DFT results

Li4Mn2Ti3V3O16 (space group P1); r2SCAN+U; net magnetic moment: 0.00 μB/atom
Ce₂U₃O₁₀ (space group P1̄, #2); r2SCAN+U; net magnetic moment: 0.40 μB/atom
AcGeMoO₆ (space group P312, #149); r2SCAN+U; net magnetic moment: 0.00 μB/atom
Cr₂Co₃Zn (space group P4/mmm, #123); DFT (r2SCAN); net magnetic moment: 1.00 μB/atom
Rb3NaMn2Cl8 (space group P-3m1); r2SCAN+U+rVV10; net magnetic moment: 0.00 μB/atom
NiRh4CuIn2 (space group P4/mmm); DFT (r2SCAN); net magnetic moment: 0.32 μB/atom
Cr₅Te₄Se₄ (space group C2/m, #12); DFT (r2SCAN); net magnetic moment: 1.10 μB/atom
RbSrMnCl₅ (space group C2/c, #15); r2SCAN+U+rVV10; net magnetic moment: 0.62 μB/atom
BaGdAgSe₂S (space group Cmcm, #63); r2SCAN+rVV10; net magnetic moment: 0.00 μB/atom
Ca6FeN5 (space group P63/mcm); DFT (r2SCAN); net magnetic moment: 0.00 μB/atom
Cs₂Li₂CoO₄ (space group P1̄, #2); r2SCAN+U; net magnetic moment: 0.00 μB/atom
Rb₄LiCd₃F₁₂ (space group Im3̄m, #229); DFT (r2SCAN); net magnetic moment: 0.05 μB/atom
Ac₂CuUS₆ (space group C2/m, #12); DFT (r2SCAN); net magnetic moment: 0.00 μB/atom
Sc₃FeC₄ (space group Immm, #71); DFT (r2SCAN); net magnetic moment: 0.06 μB/atom
CoNi3 (space group Pmm2); DFT (r2SCAN); net magnetic moment: 1.02 μB/atom; vs measured: Co0.25Ni0.75 (alloy, fcc, Fm-3m): saturation moment per atom 0.876 μB (298 K)
Tl3MnBr5 (space group I4/mcm); r2SCAN+U+rVV10; net magnetic moment: 0.00 μB/atom
CaLa₆Sc (space group P4/mmm, #123); DFT (r2SCAN); net magnetic moment: 0.00 μB/atom
PbGa2NpCl8 (space group P2/m); r2SCAN+rVV10; net magnetic moment: 0.00 μB/atom
Na₂MnPd₂O₆ (space group C2/m, #12); r2SCAN+U; net magnetic moment: 0.00 μB/atom
CrPd₃Pt₄ (space group I4/mmm, #139); DFT (r2SCAN); net magnetic moment: 0.48 μB/atom
Ni23B6 (space group Fm-3m); DFT (r2SCAN); net magnetic moment: 0.00 μB/atom
Ba₂NpCl₈ (space group C2/m, #12); r2SCAN+rVV10; net magnetic moment: 0.27 μB/atom
Y4Sn2Ge (space group C2/m); DFT (r2SCAN); net magnetic moment: 0.24 μB/atom
Ni₅Ir₂GaSi₂ (space group P4/mbm, #127); DFT (r2SCAN); net magnetic moment: 0.08 μB/atom